First-principles data

A Zn atom (neighbours O at 1.95, 1.96 and 1.98 Å; nearest metal Zn at 2.70 Å; 2.43 Å from the defect) at an O vacancy holding one H (charge 0; as H on metal; the missing O was bonded to 4 Zn; nearest metals Zn at 1.8 Å, Zn at 1.9 Å, Zn at 2.1 Å, Zn at 2.4 Å and Zn at 3.6 Å) in gallium zinc oxide (amorphous, 1 Ga per 5 Zn) was studied in LAK on r2SCAN geometries (remark: not checked against measurements; a learned potential made the glass; the isotropic part lacks core polarization; this form is never the stable one in HSE06), where its ⁶⁷Zn Fermi contact coupling constant equals 118 MHz, its ⁶⁷Zn hyperfine tensor eigenvalue closest to zero equals 107 MHz, its intermediate-magnitude principal value of the ⁶⁷Zn hyperfine tensor equals 111 MHz and its principal value of A(⁶⁷Zn) with the largest magnitude equals 137 MHz.
the reaction Mo((CH3)3CN)2(N(CH3)2)2* → Mo(CH3C(CH2)(CH3)N)((CH3)3CN)(N(CH3)2)2* + H* on Si-terminated tetragonal MoSi2(112) precovered with 2.4 N(CH3)2 per nm² (1.65 nm² cell) was studied in r2SCAN+rVV10//rev-vdW-DF2 (remark: the same calculation in rev-vdW-DF2 missed its lab check on clean surfaces' barriers; the layer rearranges into a higher form than its reference, and a lower one may exist), where its transition-state energy relative to the adsorbed reactant equals 1.85 eV and its E_a,app (from the gas-phase reactant) equals -0.82 eV.
Within rev-vdW-DF2, an ordered monolayer of the amine C4H11N (R-NH2 → RNH2*, R = butyl) on clean niobium (110) surface (4.34 molecules per nm², 1 per cell) is found to have a total number of gauche linkages in the tails of 0 per cell, an average number of molecule–surface bonds of 1 per molecule and a molecule–substrate bond length d(N–Nb) of 2.36 Å.
Ga on Al's site next to a vacancy of O in α-Al2O3 [R-3c] (net spin 0 μB at charge +2 and 1 μB at charge +1, in a metastable form at charge +2) was studied in DFT-HSE06 (remark: one charge is never the lowest (negative U)), where its mass-weighted lattice relaxation ΔQ between the +2 and +1 charge states equals 2.81 amu^½ Å and its ΔR_max between charge states +2 and +1 equals 0.29 Å.
Within rev-vdW-DF2, Hf(NH3)Cl3(ads) → HfCl3(ads) + NH3(ads) on mixed-terminated (Hf/N) HfN(100) (remark: this method missed its lab check) is found to have a transition-state energy relative to the adsorbed reactant of 0.55 eV.
an MFM capacitor at V = 0 (film: Pca21 Hf0.5Zr0.5O2 (001), both electrodes: W (110)) (8 cation planes thick, ordered alloy, bcc W strained to fit the film, abrupt single-domain model, polarization counted from cubic fluorite, with Ta in place of all the outermost cations and 1/2 O added for each outermost cation at its top interface, polarized away from the top interface) was studied in PBEsol on r2SCAN+rVV10 geometries (remark: not checked against measurements), where its out-of-plane internal field E_int in the film (positive if parallel to the polarization) equals -0.1 MV/cm.
Within DFT-HSE06, a niobium atom occupying a magnesium lattice site in Mg1 O1 [Fm-3m, cubic] (net spin 0 μB at charge +3 and 1 μB at charge +2) (remark: the carrier changes its orbital on the way; from an extrapolated curve; such barriers missed their lab check, and real ones can be far lower) is found to have a height of the crossing point above the initial-state minimum in the configuration coordinate diagram, electron capture at q = +3 of 1.43 eV.
The recoil ejection of O from the surface of bare non-crystalline HfO2 (kick along the outward normal to the O atom, which has 4 O-Hf bonds to the surface and lies 2.20 Å below the highest atom, 1.19 nm² cell at 0 K, one trajectory after a recoil of 11.48 eV) was studied in r2SCAN molecular dynamics (remark: a learned potential made the glass), where its sphere-integrated magnetic moment on the O after 48.05 fs equals 1.19 μB, its sphere-integrated magnetic moment on the O after 61.43 fs equals 1.32 μB and its sphere-integrated magnetic moment on the O after 73.87 fs equals 1.39 μB.
Within RPBE//rev-vdW-DF2, cleavage of SiH3Cl* into SiH2Cl* + H* on a tetragonal WSi2(112) slab terminated by Si and pre-covered by 4.8 CH3 per nm² (1.24 nm² cell) (remark: the surface itself rearranges; the layer rearranges into a higher form than its reference, and a lower one may exist; the reactant is unbound in this method, so this means little) is found to have a transition-state energy relative to the adsorbed reactant of 1.94 eV.
Be_i in amorphous Ta4N (relaxed from the largest voids, mean over sites) was studied in DFT-r2SCAN (remark: this method missed its lab check; a learned potential made the glass; single hops understate the barrier to diffusion), where its single-hop diffusion barrier, easiest hop equals 1.98 eV and its solution energy at the saddle point of the lowest-barrier hop, relative to bulk Be equals 1.22 eV.
The complex formed by a scandium atom occupying a silicon lattice site and a chlorine atom occupying a carbon lattice site in 4H-SiC (4H polytype, charge +1, spin 1/2, on the quasi-cubic site of C and the quasi-cubic site of Si, about Cs symmetry, nucleus: C with 4 Si at 1.87 to 1.89 Å, 4.37 Å from the atom with the most spin, mean of 2 alike) was studied in PBEsol on HSE06 geometries, where its isotropic ¹³C hyperfine coupling constant equals 38.0 MHz, its anisotropic ¹³C HFC A_aniso (A∥ = A_iso + 2A_aniso) equals 1.03 MHz and its atomic spin population (Voronoi partitioning) equals 0.015 electrons.
Within DD-RSH-CAM, nitrogen in an interstitial position in Al1 In1 P2 [P-4m2, tetragonal] is found to have a shortest N–P bond length, q = +1 of 1.58 Å, a shortest N–P bond length, q = 0 of 1.66 Å and a shortest N–P bond length, q = -1 of 1.70 Å.
Rhenium in an interstitial position in N3 Nb4 [I4/mmm, tetragonal] was studied in DFT-r2SCAN (remark: not checked against measurements), where its solution energy of Re relative to bulk Re equals 7.31 eV.
O on N's site in wurtzite AlN [P63mc] (charge -1, O relaxed off the site) was studied in HSE06 (partly with r2SCAN force constants) + T-matrix (remark: not checked against measurements; the defect's scattering is probably a little low; a charged defect's resonance can depend on the cell's size), where its ν_res, lowest resonant scattering frequency of phonons, sharp or broad, from phase shifts equals 2.3 THz.
Fe_B at the As core of the 30° Shockley partial dislocation in As1 B1 [F-43m, cubic] (Burgers vector 1/6⟨112⟩, line along ⟨110⟩, glide plane (111), core structure: glide set, with its core atoms paired along the line, one defect per 13.5 Å of line) was studied in DFT-r2SCAN (remark: this method missed its lab check in Si; the core shifts or is rebuilt, so it depends on the defects' spacing), where its binding energy to the dislocation in charge state 0 (positive = attractive) equals 1.31 eV.
Within PBEsol (partly with r2SCAN force constants) + T-matrix and Boltzmann transport, carbon in an interstitial position in β-Si3N4 (charge -2, no free-carrier scattering, 1e20 defects/cm³, averaged over directions) (remark: the same calculation in r2SCAN missed its lab check on dopants that give free carriers; the defect's scattering is probably a little low; this method makes the pure crystal's conductivity far too high) is found to have a 1/κ_defective − 1/κ_pristine at 300 K of 7.4 m K/kW.
Within r2SCAN ΔSCF on r2SCAN+rVV10 geometries, an F atom (in F4S, which has no bond to the surface; bonded to S; F-S 1.75 Å; one of 2 alike) of reacted SF6 (split into F4S (with no bond to the surface) and 2 × F (on Si)) on Si(100)-(2×1), with one F on each dimer atom (coverage 0.85 per nm²) (remark: its lab check passed, but had no case like this; other products may be lower) is found to have a BE(F 1s) relative to E_vac of the surface prior to adsorption (single-line experimental calibration) of 691.11 eV.
Si substituting for Al at the metastable form of the coincidence interface of Al-terminated θ-CuAl2(001) with Ta-terminated WC-type TaN(0001) (one solute atom per 1.08 nm², matched at 3:15 surface cells, rotated by 15°, TaN strained by 0.1% and -3.7%) was studied in DFT-PBEsol (remark: the same calculation in r2SCAN missed its lab check; an idealized interface, with no sites tried inside the TaN; the clean interface may be only metastable; the fracture surfaces are metastable; the conductor would break within itself first), where its Rice-Wang change in work of separation per solute atom, solute on the CuAl2 fracture surface (negative if embrittling) equals -0.26 eV.
Zn at the Σ7 (321)[-111] symmetric tilt grain boundary in fcc Ir (one solute atom per 0.83 nm²) was studied in RPBE (remark: the same calculation in r2SCAN missed its lab check), where its lowest segregation energy, referenced to a substitutional site in bulk Ir (negative values favour segregation) equals -0.17 eV.
Within DFT-r2SCAN, a Zn atom (bonded to 4 O; 2.66 Å from the defect) at interstitial H (charge -1; as a hydroxyl; nearest metals Zn at 2.2 Å, In at 2.4 Å, Zn at 2.4 Å, Zn at 2.7 Å and Zn at 3.0 Å) in amorphous indium gallium zinc oxide with an atomic ratio of In:Ga:Zn = 1:1:2 (remark: not checked against measurements; a learned potential made the glass; it may ionize in a larger cell; metals trap two of the electrons, and in HSE06 such forms are almost never as stable as charge +1; without the cell's charged background, about 0.2 eV higher per unit of positive charge; with the core hole its sign may differ) is found to have an initial-state Zn 1s core-level binding energy shift relative to the Zn average in the defect-free film of -0.24 eV and a Zn 1s binding energy shift in the initial-state approximation, relative to the same atom without the defect of 0.05 eV.
The band of the torsion of CH3 bonded to C (mixed with the skeletal bend at N bonded to two C and Hf; 2 modes per cell) at the reacting site after the step O-H* + Hf(NEt2)4 → O-Hf(NEt2)3* + HNEt2 on hydroxylated α-cristobalite SiO2(101) (single silanols, 4.9 OH/nm²) (1.6 nm² cell) was studied in r2SCAN+rVV10 (remark: such values missed their lab check in r2SCAN+rVV10; the product may have lower forms; less sure, as it couples to atoms that were held), where its minimum harmonic wavenumber among the band's modes equals 306 cm⁻¹ and its harmonic frequency ω of the band's highest-frequency mode equals 337 cm⁻¹.
Within DFT-HSE06, the complex formed by hydrogen in an interstitial position and a silver atom occupying a zinc lattice site in wurtzite ZnO [P63mc, hexagonal] (charge +1, spin 1/2, about Cs symmetry, nucleus: O with 4 Zn at 1.96 to 2.04 Å, 3.09 Å from the atom with the most spin) (remark: sensitive to the k-mesh) is found to have a N_p↑ − N_p↓ in the atom's PAW sphere of 0.010 electrons.
Within HSE06 on r2SCAN+rVV10 geometries, wurtzite ZnO with Na on 8.33% of the cation sites and Al on 8.33% of the cation sites (stress-free, one quasi-random Zn40Na4Al4O48 cell, lowest unconstrained path found for polarization reversal in 48 formula units) is found to have a computed energy band gap (at the transition state) of 2.57 eV.
Tantalum in an interstitial position in zincblende GaAs (charge +1, spin 1, about C3v symmetry, nucleus: Ta with 4 Ga at 2.52 to 2.70 Å and 6 As at 2.83 to 2.89 Å, part of the defect and with the most spin) was studied in PBEsol on HSE06 geometries, where its atomic spin population (Voronoi partitioning) equals 1.063 electrons.